Calculated properties

Tl<sub>2</sub>SrBe<sub>2</sub>F<sub>8</sub> in C2 / r²SCAN+rVV10 / calculated VBM–CBM gap 5.13 eV
NaNbF<sub>6</sub> in R-3 / hybrid DFT (HSE06) / calculated VBM–CBM gap 7.69 eV
YPTeS3 in P-1 / hybrid DFT (HSE06) / calculated VBM–CBM gap 1.57 eV
K<sub>3</sub>GaSe<sub>3</sub> in C2/m / hybrid DFT (HSE06) / calculated VBM–CBM gap 3.17 eV
Rb<sub>2</sub>NbF<sub>7</sub> in C2/c / hybrid DFT (HSE06) / calculated VBM–CBM gap 6.86 eV
Ta2CoIrGe2 in Pm / hybrid DFT (HSE06) / calculated VBM–CBM gap 1.57 eV
LaAuS<sub>2</sub> in C2/m / hybrid DFT (HSE06) / calculated VBM–CBM gap 2.29 eV
BaPt<sub>2</sub>Zn<sub>3</sub> in C2/m / DFT (r2SCAN) / calculated VBM–CBM gap 0.00 eV
Ca<sub>3</sub>Pd<sub>8</sub>Au in R3m / DFT (r2SCAN) / calculated VBM–CBM gap 0.00 eV
Ba4AsI2Cl in P2/m / hybrid DFT (HSE06) / calculated VBM–CBM gap 0.00 eV
Ta4AuC2P in P-6m2 / DFT (r2SCAN) / calculated VBM–CBM gap 0.00 eV
Tl<sub>3</sub>SmBi<sub>2</sub>S<sub>6</sub> in C2/m / hybrid DFT (HSE06) (remark: 4f levels left out) / calculated VBM–CBM gap 1.54 eV
Ca<sub>2</sub>CrVO<sub>6</sub> in P2<sub>1</sub>/c / hybrid DFT (HSE06) / calculated VBM–CBM gap 2.02 eV
Ca<sub>2</sub>Pd<sub>3</sub>CuAl<sub>4</sub> in P-4m2 / DFT (r2SCAN) / calculated VBM–CBM gap 0.00 eV
K<sub>4</sub>Zn<sub>3</sub>SnF<sub>12</sub> in Im-3m / DFT (r2SCAN) / calculated VBM–CBM gap 3.60 eV
PdInSn3 in C2/m / DFT (r2SCAN) / calculated VBM–CBM gap 0.00 eV